Calculated properties

With PBEsol, we obtain for tetragonal RhFe4Ti5 (P4/mmm) a density of states within about 0.2 eV of the Fermi energy of 0.668 states/eV per atom, a Hill shear modulus of 81.87 GPa, a Young's modulus (Voigt–Reuss–Hill average) of 217.0 GPa, an elastic stiffness constant C11 of 348.8 GPa, an elastic stiffness constant C12 of 113.7 GPa and an elastic stiffness constant C13 of 152.9 GPa.

With HSE06, we obtain for tetragonal CuKFCl2 (I4/mcm) a density of states within about 0.2 eV of the Fermi energy of 0.149 states/eV per atom.

Calculations on the (0001) hexagonal Al3Rh surface (P63/mmc) (15.5 Å thin film) with WC yield a density of states within about 0.2 eV of the Fermi energy of 0.480 states/eV per atom.

Calculations on the (0001) hcp hafnium surface (10.0 Å thin film) with PBEsol yield a density of states within about 0.2 eV of the Fermi energy of 1.274 states/eV per atom.

Calculations on the (001) surface of Au4Cu2Zn3 (C2/m) (17.7 Å film) with PBEsol yield a density of states within about 0.2 eV of the Fermi energy of 0.290 states/eV per atom.

Calculations on the (100) surface of β-WB (Cmcm) (9.5 Å film) with PBEsol yield a density of states within about 0.2 eV of the Fermi energy of 0.443 states/eV per atom.

Calculations on the (001) orthorhombic InLa2 surface (Pnma) (4.9 Å thin film) with HSE06 yield a density of states within about 0.2 eV of the Fermi energy of 0.917 states/eV per atom.

Calculations on tetragonal Ru3WSi2 (P4/mmm) with PBEsol yield a density of states within about 0.2 eV of the Fermi energy of 0.378 states/eV per atom.

With WC, we obtain for the (0001) surface of Cu3Al (P63/mmc) (8.4 Å film) (remark: doubtful) a density of states within about 0.2 eV of the Fermi energy of 0.394 states/eV per atom.

Calculations on the (110) monoclinic Mo8W2Ta surface (C2/m) (8.3 Å thin film) with EV93 yield a density of states within about 0.2 eV of the Fermi energy of 0.904 states/eV per atom.

With PBEsol, we obtain for the (101) tetragonal Ru4WTi5 surface (P4/mmm) (9.0 Å thin film) a density of states within about 0.2 eV of the Fermi energy of 0.657 states/eV per atom.

Calculations on the (001) tetragonal SnNb2 surface (I4/mmm) (13.6 Å thin film) with r2SCAN+SOC yield a density of states within about 0.2 eV of the Fermi energy of 0.896 states/eV per atom.